DFT results

With HISS, we obtain for N on O's site in amorphous In-Ga oxide (In:Ga = 1:1) (at an O site originally bonded to In at 2.05 Å, In at 2.06 Å, In at 2.09 Å) (remark: a learned potential made the glass; not checked against measurements, and a related check on crystals missed; a single hole may be bound too weakly; one site in one model) an effective correlation energy U of 0.36 eV.
With TASK, we obtain for oxygen vacancy near the a-Al2O3/a-InGaZnO4 interface (1.6 Å into the amorphous InGaZnO4 from interface 2, at a site bonded to 2 In + 2 Zn) (remark: one site in one model; includes a wider rearrangement of the stack; not converged with the cell's size; a lower structure may be missing; the same calculation in HSE06 missed its lab check) an effective correlation energy U (charge +1) of -0.85 eV.
With HSE06 (relaxed in HSE06), we obtain for N occupying the oxygen site in a-InGaZnO4 (at an O site originally bonded to Ga at 1.84 Å, Ga at 1.88 Å, Zn at 2.03 Å) (remark: a learned potential made the glass; not checked against measurements, and a related check on crystals missed; one site in one model) an effective correlation energy U of -0.09 eV.
With HSE06 (relaxed in HSE06), we obtain for O interstitial in amorphous In-Ga-Zn-O (In:Ga:Zn = 2:1:1) (at a site where it rests at charge 0 as a peroxide ion, with O bonded to In at 2.12 Å, In at 2.22 Å, and O bonded to Zn at 2.01 Å, In at 2.16 Å) (remark: a learned potential made the glass; not checked against measurements, and a related check on crystals missed; one site in one model) an effective correlation energy U of -1.25 eV.
With DD-PBE0, we obtain for N on O's site in amorphous In-Ga-Zn oxide (In:Ga:Zn = 1:2:1) (at an O site originally bonded to Ga at 1.95 Å, Ga at 1.98 Å, Zn at 2.03 Å, In at 2.16 Å) (remark: a learned potential made the glass; not checked against measurements, and a related check on crystals missed; a single hole may be bound too weakly; one site in one model) an effective correlation energy U of -1.04 eV.
Calculations on V_O near the Al2O3/4H-SiC(0001) interface (3.1 Å into the amorphous Al2O3 from interface 2, the C face, (000-1), of 4H-SiC against Al2O3, at a site bonded to 3 Al) with TASK (remark: one site in one model; a nearby site is lower; a lower state of another sort isn't counted; a lower structure may be missing; the same calculation in HSE06 missed its lab check) yield an effective correlation energy U (charge +1) of 0.68 eV.
With HSE06, we obtain for the O-site N dopant in amorphous InGaZnO (In/Ga/Zn = 1/1/2) (at an O site originally bonded to Ga at 1.84 Å, Ga at 1.88 Å, Zn at 1.97 Å) (remark: a learned potential made the glass; not checked against measurements, and a related check on crystals missed; a single hole may be bound too weakly; one site in one model; includes a lasting rearrangement of the glass) an effective correlation energy U of -0.16 eV.
Calculations on interstitial H near the SiO2/Si0.75Ge0.25(001) interface, with the Si0.75Ge0.25 strained to Si (6.8 Å into the Si0.75Ge0.25 from interface 2, bonded to 1 Ge + 1 Si at charge +1, bonded to 1 Si at charge -1) with HSE06 (remark: one site in one model; its depth differs with its charge; this method missed its lab check) yield an effective correlation energy U (charge 0) of -0.37 eV.
With r²SCAN, we obtain for interstitial hydrogen near the interface between amorphous HfO2 and the underlying amorphous InGa3Zn2O8 (0.6 Å into the amorphous InGa3Zn2O8 from interface 2, bonded to 1 O at charge +1, bonded to 1 Ga + 1 Hf at charge -1) (remark: one site in one model; the same calculation in HSE06 missed its lab check) an effective correlation energy U (charge 0) of -3.93 eV.
With r²SCAN, we obtain for a substitutional nitrogen impurity (N_O) in an amorphous oxide of In and Ga in the atomic ratio 2:1 (at an O site originally bonded to In at 2.14 Å, In at 2.16 Å, In at 2.20 Å, In at 2.38 Å) (remark: a learned potential made the glass; not checked against measurements, and a related check on crystals missed; a single hole may be bound too weakly; one site in one model) an effective correlation energy U of -0.35 eV.
With HSE06, we obtain for interstitial hydrogen near the interface between HfO2 and Si(001) (0.9 Å into the Si from interface 1, the upper (001) face of Si against HfO2, bonded to 1 O at charge +1, bonded to 1 Si at charge -1) (remark: one site in one model; its depth differs with its charge; this method missed its lab check) an effective correlation energy U (charge 0) of -1.81 eV.
Calculations on interstitial H near the interface of pseudomorphic Si0.5Ge0.5 on Si(001) (7.4 Å into the Si0.5Ge0.5 from interface 1, bonded to 1 Ge + 1 Si at charge +1, bonded to 1 Si at charge -1) with HISS (remark: one site in one model; the same calculation in HSE06 missed its lab check) yield an effective correlation energy U (charge 0) of -0.73 eV.
With HISS, we obtain for a Ge vacancy near the interface of pseudomorphic Si0.75Ge0.25 on Si(001) (4.9 Å into the Si0.75Ge0.25 from interface 1, at a site bonded to 1 Ge + 3 Si) (remark: one site in one model; the same calculation in HSE06 missed its lab check) an effective correlation energy U (charge +1) of 0.24 eV, an effective correlation energy U (charge 0) of 0.57 eV and an effective correlation energy U (charge -1) of 0.37 eV.
Calculations on interstitial H near the interface of nitrided SiO2 on 4H-SiC(11-20) (3.8 Å into the 4H-SiC from interface 2, bonded to 1 C + 1 Si at charge +1, bonded to 3 Si at charge -1) with r²SCAN (remark: one site in one model; the same calculation in HSE06 missed its lab check) yield an effective correlation energy U (charge 0) of -1.19 eV.
With TASK, we obtain for an N vacancy near the interface of a Si3N4 layer on the polar faces of Al0.25Ga0.75N (4.0 Å into the amorphous Si3N4 from interface 2, the N face, (000-1), of Al0.25Ga0.75N against Si3N4, at a site bonded to 3 Si) (remark: one site in one model; the defect moves or rebonds away from this site; the same calculation in HSE06 missed its lab check) an effective correlation energy U (charge 0) of -1.37 eV.
With HISS, we obtain for a peroxide O-O bond arising from self-trapping of holes (net charge +2) in amorphous In-Ga-Zn-O with [In]:[Ga]:[Zn] = 1:3:6 (on atoms within a few Å of an O site at the top of the valence band, originally bonded to Zn at 1.87 Å, Zn at 1.91 Å, Zn at 1.92 Å) (remark: a learned potential made the glass; not checked against measurements, and a related check on crystals missed; a single hole may be bound too weakly; one site in one model) an effective correlation energy U of 0.08 eV.
Calculations on interstitial hydrogen near the interface between amorphous SiO2 and the underlying amorphous InGaZnO4 (1.9 Å into the amorphous InGaZnO4 from interface 2, bonded to 1 O at charge +1, bonded to 1 Zn at charge -1) with r²SCAN (remark: one site in one model; the H stays a proton, with its electrons on the stack's own atoms; the same calculation in HSE06 missed its lab check) yield an effective correlation energy U (charge 0) of -1.28 eV.
With TASK, we obtain for an O vacancy near the interface of amorphous Al2O3 on amorphous InGa3Zn2O8 (4.0 Å into the amorphous InGa3Zn2O8 from interface 1, at a site bonded to 2 Ga + 1 In) (remark: one site in one model; a nearby site is lower; a lower state of another sort isn't counted; not converged with the cell's size; a lower structure may be missing; the same calculation in HSE06 missed its lab check) an effective correlation energy U (charge +1) of -0.63 eV.
With HSE06, we obtain for interstitial oxygen near the interface between amorphous HfO2 and the underlying amorphous In3GaZn2O8 (2.8 Å into the amorphous HfO2 from interface 1, bonded to 3 Hf + 1 O at charge +2, bonded to 3 Hf at charge -2) (remark: one site in one model; includes a wider rearrangement of the stack; the defect moves or rebonds away from this site; this method missed its lab check) an effective correlation energy U (charge -1) of -0.47 eV.
Calculations on a substitutional nitrogen impurity (N_O) in an amorphous oxide of In and Zn in the atomic ratio 1:1 (at an O site originally bonded to In at 2.08 Å, In at 2.12 Å, In at 2.15 Å) with HSE06 (remark: a learned potential made the glass; not checked against measurements, and a related check on crystals missed; a single hole may be bound too weakly; one site in one model; may include the glass's own relaxation; includes a lasting rearrangement of the glass) yield an effective correlation energy U of 1.09 eV.
Calculations on interstitial O in amorphous In-Ga-Zn oxide (In:Ga:Zn = 2:3:1) (at a site where it rests at charge 0 as a peroxide ion, with O bonded to Ga at 1.94 Å, In at 2.25 Å, Ga at 2.29 Å, and O bonded to In at 2.21 Å, In at 2.35 Å) with r²SCAN (remark: a learned potential made the glass; not checked against measurements, and a related check on crystals missed; a single hole may be bound too weakly; one site in one model; a lower form of another sort isn't counted) yield an effective correlation energy U of -0.78 eV.
With HISS, we obtain for interstitial O in non-crystalline In-Ga oxide of metal ratio In:Ga = 3:1 (at a site where it rests at charge 0 as a peroxide ion, with O bonded to In at 2.12 Å, In at 2.13 Å, In at 2.63 Å, and O bonded to In at 2.16 Å, In at 2.41 Å, In at 2.54 Å) (remark: a learned potential made the glass; not checked against measurements, and a related check on crystals missed; a single hole may be bound too weakly; one site in one model) an effective correlation energy U of -0.87 eV.
Calculations on trivalent Si center back-bonded to two Si atoms and one O atom near the interface of Si(001)/SiO2/Hf0.5Zr0.5O2 (0.5 Å into the Si from interface 4, the lower (001) face of Si against SiO2) with TASK (remark: one site in one model; the same calculation in HSE06 failed its lab check) yield an effective correlation energy U (charge 0) of 0.99 eV.
Calculations on a Si•(O₂Si) dangling bond near the Si(111)/SiO2 boundary (1.4 Å into the amorphous SiO2 from interface 1) with HISS (remark: one site in one model; the same calculation in HSE06 missed its lab check) yield an effective correlation energy U (charge 0) of 1.23 eV.
With DD-PBE0, we obtain for a peroxide O-O bond arising from self-trapping of holes (net charge +2) in amorphous In-Ga-Zn-O with [In]:[Ga]:[Zn] = 2:1:2 (on atoms within a few Å of an O site at the top of the valence band, originally bonded to In at 2.02 Å, In at 2.08 Å, Zn at 2.14 Å) (remark: a learned potential made the glass; not checked against measurements, and a related check on crystals missed; a single hole may be bound too weakly; one site in one model; includes a lasting rearrangement of the glass) an effective correlation energy U of -0.92 eV.
With HSE06 (relaxed in HSE06), we obtain for a peroxide O-O bond arising from self-trapping of holes (net charge +2) in amorphous In-Ga-Zn-O with [In]:[Ga]:[Zn] = 5:1:3 (on atoms within a few Å of an O site at the top of the valence band, originally bonded to Zn at 1.90 Å, Zn at 1.94 Å, Zn at 1.95 Å, In at 2.64 Å) (remark: a learned potential made the glass; not checked against measurements, and a related check on crystals missed; one site in one model) an effective correlation energy U of -0.38 eV.
With HSE06+D3(BJ), we obtain for an O vacancy near the interface between amorphous HfO2 and monolayer WSe2, HfO2 on top (4.2 Å into the amorphous HfO2 from interface 2, at a site bonded to 3 Hf) (remark: one site in one model; a nearby site is lower; a lower state of another sort isn't counted; not converged with the cell's size; a lower structure may be missing; this method missed its lab check) an effective correlation energy U (charge +1) of -0.68 eV.
With r²SCAN, we obtain for V_O defect in the interface region of GeO2 on Ge(001) (4.9 Å into the amorphous GeO2 from interface 2, at a site bonded to 2 Ge) (remark: one site in one model; the same calculation in HSE06 missed its lab check) an effective correlation energy U (charge -1) of -0.80 eV.
With HISS, we obtain for interstitial oxygen near the interface between amorphous HfO2 and the underlying amorphous InGaZnO4 (0.5 Å into the amorphous HfO2 from interface 1, bonded to 1 Hf + 1 O + 1 Zn at charge 0, bonded to 1 Hf + 1 In + 1 Zn at charge -2) (remark: one site in one model; includes a wider rearrangement of the stack; not converged with the cell's size; its depth differs with its charge; the same calculation in HSE06 missed its lab check) an effective correlation energy U (charge -1) of -1.34 eV.
With DD-PBE0, we obtain for an interstitial O2 molecule in amorphous In-Zn oxide (In:Zn = 5:1) (at a site beside a void where it rests at charge 0 as a triplet O2 molecule, with O bonded to no metal, and O bonded to no metal) (remark: a learned potential made the glass; not checked against measurements, and a related check on crystals missed; one site in one model; includes a lasting rearrangement of the glass) an effective correlation energy U of 0.10 eV.
Calculations on missing O atom near the interface of an Al2O3 film on Al0.25Ga0.75N(0001) (1.7 Å into the amorphous Al2O3 from interface 2, the N face, (000-1), of Al0.25Ga0.75N against Al2O3, at a site bonded to 3 Al) with HISS (remark: one site in one model; the defect moves or rebonds away from this site; a lower structure may be missing; the same calculation in HSE06 missed its lab check) yield an effective correlation energy U (charge +1) of -0.85 eV.
Calculations on oxygen vacancy near the a-HfO2/a-Al2O3 interface (0.5 Å into the amorphous HfO2 from interface 2, at a site bonded to 1 Al + 3 Hf) with HISS (remark: one site in one model; not converged with the cell's size; the same calculation in HSE06 missed its lab check) yield an effective correlation energy U (charge -1) of -1.04 eV.